{"formula": "bare (111)-oriented gold surface", "case": "ordered monolayer of the carboxylic acid C9H18O2 (R-COOH → RCOO* + ½ H2, R = octyl)", "xc": "optB88-vdW on rev-vdW-DF2 geometries", "remark": "this kind of calculation missed its lab check; without the herringbone reconstruction", "packing density with the lowest energy per molecule (out of 3.92, 4.58 and 5.49) [molecules/nm²]": 5.49}
{"formula": "TiO₂ (anatase, (101) surface, no adsorbates)", "case": "ordered monolayer of the alcohol C8H18O (R-OH → RO* + H*, R = octyl, H* on a surface anion)", "xc": "r2SCAN+rVV10 on rev-vdW-DF2 geometries", "remark": "this kind of calculation missed its lab check; at one density or more, protons moved, so the layer isn't quite the equation's product", "packing density with the lowest energy per molecule (out of 2.58, 3.45 and 5.17) [molecules/nm²]": 5.17}
{"formula": "bare (110)-oriented tungsten surface", "case": "ordered monolayer of the phosphonic acid C11H25O3P (R-PO(OH)2 → RPO3H* + ½ H2, R = undecyl)", "xc": "optB88-vdW on rev-vdW-DF2 geometries", "remark": "this kind of calculation missed its lab check", "packing density with the lowest energy per molecule (out of 3.54, 4.04 and 4.72) [molecules/nm²]": 4.72}
{"formula": "bare (111)-oriented copper surface", "case": "ordered monolayer of the amine C10H6F17N (R-NH2 → RNH2*, R = 1H,1H,2H,2H-perfluorodecyl)", "xc": "BEEF-vdW on rev-vdW-DF2 geometries", "remark": "this kind of calculation missed its lab check", "packing density with the lowest energy per molecule (out of 2.6, 3.04 and 3.64) [molecules/nm²]": 3.04}
{"formula": "adsorbate-free monoclinic HfO₂(001) surface", "case": "ordered monolayer of the phosphonic acid C11H25O3P (R-PO(OH)2 → RPO3H* + H*, R = undecyl, H* on a surface anion)", "xc": "BEEF-vdW on rev-vdW-DF2 geometries", "remark": "this kind of calculation missed its lab check; at one density or more, includes a rearrangement of the surface; at one density or more, protons moved, so the layer isn't quite the equation's product", "packing density with the lowest energy per molecule (out of 2.53 and 3.79) [molecules/nm²]": 2.53}
{"formula": "bare monoclinic WO3(001)", "case": "ordered monolayer of the carboxylic acid C13H26O2 (R-COOH → RCOO* + H*, R = dodecyl, H* on a surface anion)", "xc": "rev-vdW-DF2", "remark": "this kind of calculation missed its lab check; at one density or more, protons moved, so the layer isn't quite the equation's product", "packing density with the lowest energy per molecule (out of 1.84 and 3.69) [molecules/nm²]": 3.69}
{"formula": "bare α-Al2O3(0001)", "case": "ordered monolayer of the sulfonic acid C10H5F17O3S (R-SO3H → RSO3* + H*, R = 1H,1H,2H,2H-perfluorodecyl, H* on a surface anion)", "xc": "BEEF-vdW on rev-vdW-DF2 geometries", "remark": "this kind of calculation missed its lab check; at one density or more, a surface atom has sunk, which raises the work function, and another form may be as low", "packing density with the lowest energy per molecule (out of 2.04, 2.56 and 3.41) [molecules/nm²]": 2.04}
{"formula": "bare (110)-oriented molybdenum surface", "case": "ordered monolayer of the alkyne C10H18 (R-C≡CH → RCC* + ½ H2, R = octyl)", "xc": "rev-vdW-DF2", "remark": "this kind of calculation missed its lab check", "packing density with the lowest energy per molecule (out of 3.58, 4.09 and 4.77) [molecules/nm²]": 3.58}
{"formula": "α-quartz SiO₂(0001) surface with a geminal silanol density of 9.7 nm⁻²", "case": "ordered monolayer of the aminosilane C15H35NSi (O-H* + R-SiMe2(NMe2) → O-SiMe2R* + HNMe2, R = undecyl)", "xc": "r2SCAN+rVV10 on rev-vdW-DF2 geometries", "remark": "this kind of calculation missed its lab check", "packing density with the lowest energy per molecule (out of 1.95, 2.44 and 3.25) [molecules/nm²]": 1.95}
{"formula": "unmodified TiN (100) surface", "case": "ordered monolayer of the thiol C18H38S (R-SH → RS* + ½ H2, R = octadecyl)", "xc": "optB88-vdW on rev-vdW-DF2 geometries", "remark": "this kind of calculation missed its lab check", "packing density with the lowest energy per molecule (out of 3.2, 3.74 and 4.48) [molecules/nm²]": 4.48}
{"formula": "bare (0001)-oriented ruthenium surface", "case": "ordered monolayer of the phosphonic acid C12H27O3P (R-PO(OH)2 → RPO3* + H2, R = dodecyl)", "xc": "rev-vdW-DF2", "remark": "this kind of calculation missed its lab check", "packing density with the lowest energy per molecule (out of 3.17, 3.97 and 4.54) [molecules/nm²]": 4.54}
{"formula": "adsorbate-free monoclinic ZrO₂(1̄11) surface", "case": "ordered monolayer of the thiol C11H24S (R-SH → RS* + H*, R = undecyl, H* on a surface anion)", "xc": "optB88-vdW on rev-vdW-DF2 geometries", "remark": "this kind of calculation missed its lab check; at one density or more, protons moved, so the layer isn't quite the equation's product", "packing density with the lowest energy per molecule (out of 2.25 and 4.51) [molecules/nm²]": 2.25}
{"formula": "bare (110)-oriented tantalum surface", "case": "ordered monolayer of the phosphonic acid C6H7O3P (R-PO(OH)2 → RPO3H* + ½ H2, R = phenyl)", "xc": "r2SCAN+rVV10 on rev-vdW-DF2 geometries", "remark": "this kind of calculation missed its lab check; at one density or more, a proton has passed between the heads, so the equation gives their average form", "packing density with the lowest energy per molecule (out of 3.72, 4.35 and 5.21) [molecules/nm²]": 3.72}
{"formula": "bare Co(0001)", "case": "ordered monolayer of the carboxylic acid C3H6O2 (R-COOH → RCOO* + ½ H2, R = ethyl)", "xc": "optB88-vdW on rev-vdW-DF2 geometries", "remark": "this kind of calculation missed its lab check", "packing density with the lowest energy per molecule (out of 3.81, 4.76 and 5.44) [molecules/nm²]": 4.76}